{"formula": "beta-Ga2O3", "case": "V_O–Ca_Ga pair, charge +3, spin 1, on the Ga site with 4 O at a mean 1.84 Å and the O site with 3 Ga at a mean 1.91 Å, about C1 symmetry, nucleus: Ga with 4 O at 1.82 to 1.86 Å, 3.38 Å from the atom with the most spin", "xc": "PBEsol on HSE06 geometries", "remark": "the sign means little, as η is near 1", "quadrupole coupling eQVzz/h of ⁶⁹Ga [MHz]": 17.4}
{"formula": "Ru", "sg": "P63/mmc", "case": "Ar migration by the interstitial mechanism, at the highest saddle for diffusion in three dimensions, Ar next to 5 Ru", "xc": "r2SCAN", "shortest Ar-Ru distance [Å]": 2.08, "distance of Ar from the nearest ideal Ru site [Å]": 1.56, "length of Ar's hop [Å]": 1.27}
{"formula": "bixbyite In2O3", "sg": "Ia-3", "case": "Sn_In–Mg_In pair, charge +1, spin 1/2, on the In site with 6 O at a mean 2.18 Å and the In site with 6 O at a mean 2.19 Å, about C1 symmetry, nucleus: In with 5 O at 2.09 to 2.19 Å, 2.6 Å from the atom with the most spin", "xc": "DD-PBE0 on HSE06 geometries", "quadrupole coupling eQVzz/h of ¹¹⁵In [MHz]": -123, "net spin on the atom (in its Voronoi cell) [electrons]": -0.004}
{"formula": "amorphous SiO2 film surface carrying 4.1 fluorine atoms per nm²", "case": "etch step (*O)2SiF2 + CF3(g) → (*O)SiF2• + *OCF3 (CF3• breaking the Si-O back bond, from the O side; once the site has reacted with 1 HF), bonded neighbors of one Si in the initial state: F (1.56 Å), F (1.57 Å), O (1.60 Å), O (1.60 Å), lateral cell area 1.45 nm²", "xc": "rev-vdW-DF2//r2SCAN+rVV10", "remark": "not checked against measurements; a structure isn't fully relaxed; one patch of a glass that a learned potential made; one site of one small amorphous model; the surface is metastable, as it has a lower form", "adsorption energy before reaction (negative if bound) [eV]": -0.23, "reaction energy (from the separated reactants to the product) [eV]": 0.95}
{"formula": "3C-SiC", "case": "Rh_Si defect, 3C polytype, charge 0, spin 1/2, about C3v symmetry, nucleus: Si with 4 C at 1.86 to 1.89 Å, 3.12 Å from the atom with the most spin, mean of 3 alike", "xc": "HSE06", "remark": "the isotropic part lacks core polarization", "isotropic ²⁹Si hyperfine coupling a [MHz]": -14.4, "axial ²⁹Si hyperfine coupling b (A∥ = a + 2b) [MHz]": -1.35}
{"formula": "W segregant at the Ti-terminated Cu(111)/TiN(111) coincidence interface", "case": "one solute per 0.66 nm² of interface, lattice-matched at 4:3 surface cells with a 30° twist, mismatch strain of -2.4% and -2.4% taken up by TiN", "xc": "RPBE", "remark": "the same calculation in r2SCAN missed its lab check; an idealized interface, with no sites tried inside the TiN; the conductor would break within itself first", "Rice-Wang change in the work of separation per solute atom (negative if embrittling) (solute on the Cu fracture surface) [eV]": 0.91}
{"formula": "amorphous ternary oxide containing indium and gallium in a mole ratio of 3 to 1", "case": "O atom (bonded to 2 In and 1 Ga; 3.94 Å from the defect) at an O vacancy (charge 0; the missing O was bonded to 2 In and 1 Ga; nearest metals In at 1.9 Å, In at 2.1 Å, Ga at 2.1 Å, In at 3.4 Å and In at 3.5 Å)", "xc": "r2SCAN", "remark": "not checked against measurements; a learned potential made the glass; it may ionize in a larger cell; with the core hole its sign may differ", "initial-state O 1s binding-energy shift (relative to its element's mean in the defect-free film) [eV]": -0.12, "initial-state O 1s binding-energy shift (relative to the same atom without the defect) [eV]": -0.04}
{"formula": "InGaAs2", "case": "recoiling Ga atom, CuAu-ordered zinc blende structure, bonded to 4 As, 144-atom cell at 0 K, kicked about 3° off [001], 55° from pointing at a bonded neighbour, on a line that passes 1.9 Å from the As atom 4.6 Å ahead, one trajectory after a recoil of 14.3 eV", "xc": "HSE06 on r2SCAN geometries", "remark": "not checked against measurements", "energy stored in the relaxed damage [eV]": 5.36}
{"formula": "pristine iridium (111) substrate", "case": "O atom (bonded to H and C, and to Ir of the surface) of intact adsorbed tBuOH, areal coverage of 0.98 per square nanometer", "xc": "PBEsol ΔSCF on r2SCAN+rVV10 geometries", "remark": "not checked against measurements", "core-level O 1s binding-energy shift (relative to O bonded to H and C in gaseous tBuOH, after adding the adsorbate-free surface's work function) [eV]": -0.29}
{"formula": "pristine Mo(110) slab", "case": "band of the rock of CH3 bonded to Mo and Si (the 3rd highest in wavenumber of 3 such; one mode per cell) at the reacting site after the step SiHMe3 → SiMe3* + H*, 1.1 nm² per periodic cell", "xc": "r2SCAN+rVV10", "remark": "not checked against measurements; the product may have lower forms", "infrared intensity (per cell, field normal to the surface) [km/mol]": 0.0}
{"formula": "monoclinic ZrO2", "sg": "P21/c", "case": "Re on Zr's site, in the growth that favours it most, with chemical potentials relative to the elements of 0 eV for Re and -6.31 eV for Zr", "xc": "r2SCAN with HSE06 band edges", "remark": "not checked against measurements", "formation energy with Fermi level at valence band top (charge -2) [eV]": 10.65}
{"formula": "N on O's site near the interface of SiO2 on Si(001)", "case": "0.5 Å into the amorphous SiO2 from interface 2, at a site bonded to 2 Si, Fermi level at the VBM of Si, against N2 molecules and O2 molecules", "xc": "HSE06", "remark": "one site in one model; includes a wider rearrangement of the stack; not checked against measurements", "formation energy (charge +1) [eV]": 5.36}